DFT results

compound	space group	system	theory	result
SrPd2As2	I4/mmm	(100) surface, 8.7 Å film	PBEsol	N(E) within ~0.2 eV of E_F 0.397 states/eV per atom
diamond-cubic Ge	Fd-3m	(110) surface, 10.0 Å film, hydrogen-capped	PBEsol	z_max − z_min of the non-H nuclei in the slab 7.951 Å; d_min (non-H atoms only) 2.441 Å